First-principles data

substitutional CO on the S site in freestanding single-layer 1T-SnS$_2$ by dielectric-dependent range-separated hybrid r2SCAN (remark: a charge is only barely stable) -> maximum stable charge state 2 e, smallest stable q (signed) -2 e
A-type La$_2$O$_3$, Hf$_{\mathrm{La}}$–H$_{\mathrm{i}}$ pair, charge 0, at a 4-fold site of O, Cs symmetry, local vibrational mode: the highest of 5 by HSE06 at r2SCAN's lattice -> ω$_{harm}$ (70-site cell, 1 k-point) 1100 cm⁻¹
Ru(10$\bar{1}$0) with a terrace Cl coverage of 6.5 nm⁻², etch step *RuCl3 + *Cl → RuCl4(g) (the Ru is an adatom, and takes Cl from the terrace), cell area 0.92 nm² by rev-vdW-DF2//r2SCAN+rVV10 (remark: not checked against measurements; its electronic state is in doubt; r2SCAN+rVV10's magnetism here may be an artefact) -> energy change of the surface reaction up to the adsorbed products, without desorption 0.11 eV
OSG (SiCOH) with one methyl group per Si atom (modeled as Si$_{22}$C$_{22}$O$_{33}$H$_{66}$), one Cl2 molecule, most favorable site in one cell, center to nearest glass atom 1.9 Å before insertion, shortest contact after insertion 2.66 Å for Cl–H by r2SCAN+rVV10 (remark: not checked against measurements; the glass is a bond-switching model; for the intact gas, which may also react with the glass) -> energy of solution from the gas phase (negative if energetically favourable) -0.37 eV, solution-energy zero-point correction ΔE$_{ZPE}$ 0.03 eV
ZnInGaO$_4$ (zinc indium gallium oxide) (R3m, No. 160), Br$_{\mathrm{O}}$, 1 × 10²⁰ cm⁻³ defects of charge +1 on oxygen sites surrounded by 1 Ga and 3 Zn, ordered structural model, phonon scattering by carriers ignored, mean over crystal directions by r2SCAN + T-matrix and Boltzmann transport (remark: this method missed its lab check on dopants that give free carriers; the real, disordered material conducts heat much less well) -> LTC at 300 K with the defect modelled solely by its mass difference ΔM 22.1 W/m-K
Mo on Si's site near the interface of amorphous SiO2 on monolayer MoS2, 3.1 Å into the amorphous SiO2 from interface 2, at a site bonded to 4 O, Fermi level at the VBM of monolayer MoS2, against bcc Mo and Si by HISS (remark: one site in one model; includes a wider rearrangement of the stack; a hybrid's energy for a metal is a doubtful reference; not checked against measurements) -> E$_{form}$(q = 0) 3.69 eV
selenium vacancy with an added hydrogen atom near the interface of amorphous Al$_2$O$_3$ on monolayer WSe$_2$, interface 1, 1.6 Å deep in the monolayer WSe$_2$ by HISS (remark: one site in one model; the passivant doesn't stay bonded at the defect; includes a wider rearrangement of the stack; the defect moves or rebonds away from this site; its depth differs with its charge; the same calculation in HSE06 missed its lab check) -> ε(+1/0) − E$_{VBM}$ (monolayer WSe$_2$) 0.90 eV, ε(0/-1) − E$_{VBM}$ (monolayer WSe$_2$) 1.34 eV
Co at the coincidence interface of Mo(110) with N-terminated wurtzite AlN(000-1), one solute atom per 0.84 nm², matched at 6:5 surface cells, rotated by 19.5°, AlN strained by 1.4% and -0.6% by r2SCAN meta-GGA (remark: this method missed its lab check; an idealized interface, with no sites tried inside the AlN; includes a transfer of charge that parted faces wouldn't have) -> Rice-Wang change in work of separation per solute atom, solute on the AlN fracture surface (negative if embrittling) -1.24 eV, shift in the work of separation per unit interface area due to segregation, for cleavage leaving the solute on AlN -0.24 J/m2
(110) ZnF$_2$ surface, ligand transfer F* + SiCl3(CH3) → Cl* + SiFCl2(CH3), which hands Cl to a top Zn atom (originally bonded to 5 F), cell area 1.65 nm² by transition-state theory on rev-vdW-DF2//r2SCAN+rVV10 (remark: r2SCAN+rVV10 missed its lab check on barriers) -> log10 of the rate per vacant site in s⁻¹ for barrier crossing from the gas phase, 1 Torr and 150 °C 0.3, log10 of the rate per vacant site in s⁻¹ for barrier crossing from the gas phase, 1 Torr and 250 °C 0.3, log10 of the rate per vacant site in s⁻¹ for barrier crossing from the gas phase, 1 Torr and 350 °C 0.3, log10(k/s⁻¹) from the adsorbed state at 150 °C 3.2, log10(k/s⁻¹) from the adsorbed state at 250 °C 4.8, log10(k/s⁻¹) from the adsorbed state at 350 °C 5.9
ZrF$_4$ (amorphous), reaction Zr(NH3)2* + 4 F* → Zr vacancy + ZrF4(NH3)2(g) at a top Zr atom (originally bonded to 6 F), cell area 1.39 nm² by r2SCAN+rVV10 (remark: not checked against measurements; one site of one small amorphous model) -> E$_{des}$ of the etch product 3.95 eV
amorphous In-Zn mixed oxide with a molar In-to-Zn ratio of 1:1, O atom (neighbours Zn at 2.00 Å (which has 4 O), In at 2.12 Å (6 O), In at 2.13 Å (3 O), In at 2.25 Å (6 O); 3.93 Å from the defect) at an O vacancy holding one H (charge 0; as H on metal; the missing O was bonded to 2 In and 1 Zn; nearest metals Zn at 1.9 Å, In at 2.1 Å, In at 2.9 Å, In at 3.2 Å and In at 3.4 Å) by LAK on r2SCAN geometries (remark: a learned potential made the glass; it may ionize in a larger cell; this form is never the stable one in HSE06) -> s-like net spin within the atom's PAW radius 0.005 electrons, p-projected spin density integrated over the atomic PAW sphere 0.046 electrons
HfO2 (Pca21), N on O's site next to a vacancy of O, charge +3, at a 3-fold site of O, C1 symmetry, local vibrational mode: the only one, mainly a stretch of O-N by r2SCAN meta-GGA (remark: its lab check passed, but had no case like this; may lie within the host's longitudinal optical band) -> ν$_{harm}$(¹⁵N) − ν$_{harm}$(¹⁴N) for isotopic substitution of the defect N -14.2 cm⁻¹, Δω$_{harm}$ (¹⁶O → ¹⁸O at an O site 1.52 Å from the defect N) -16.7 cm⁻¹